DFT results

Q: What does r²SCAN give for TlGaAl3O8 in Cm (remark: doubtful: the average over energy may be far from the value at the Fermi level itself, and can even change the other way)?
A: The average DOS within approximately ±0.4 eV of the Fermi level is 0.421 states/eV per atom.

Task: estimate the PET-MAD-S 1.6 (machine-learned potential) result for Cu$_4$Ag$_2$Al$_9$ in No. 2.
Answer: enthalpy of formation -0.06 eV per atom

Task: estimate the GGA-PBEsol result for Ba$_2$AlO$_4$ in No. 139.
Answer: stiffness matrix element C33 158.5 GPa, stiffness matrix element C44 39.00 GPa, VRH Poisson's ratio 0.308, longitudinal acoustic velocity (polycrystalline average) 5.100 km/s, aggregate shear-wave velocity V$_S$ 2.684 km/s and Debye temperature from elastic constants 368.4 K

Task: estimate the BLYP result for MgZrZn in No. 129 (+4.5% shear strain between [100] and [001]).
Answer: average DOS within approximately ±0.2 eV of the Fermi level 0.617 states/eV per atom, strain energy 5.498 meV per atom and tangential stress 1.910 GPa

Q: What does GGA-PBEsol give for FeCo$_4$In$_5$ in No. 123 (-0.8% uniaxial strain along [110])?
A: The cell length a is 3.041 Å, the c-axis lattice parameter is 15.91 Å, the D$_{calc}$ is 9.770 g/cc, the mean nearest-neighbor separation is 2.660 Å, the shortest Fe–neighbor distance in the first coordination shell is 2.733 Å and the maximum first-shell bond length around iron is 3.267 Å.

Task: estimate the r²SCAN result for Zn3HgCd6S2Te8 in P1.
Answer: effective mass of electrons 0.09 m_e

Task: estimate the r²SCAN result for InGaAlP$_3$ in No. 156 (on the lattice of InGaAlAs3).
Answer: lowest zone-center optical phonon frequency (negative if imaginary) 70.90 cm⁻¹

Task: estimate the MS1 result for Li$_3$CrH$_6$ in No. 12 (remark: doubtful: it includes the strain energy of another functional's geometry).
Answer: enthalpy of formation -0.34 eV per atom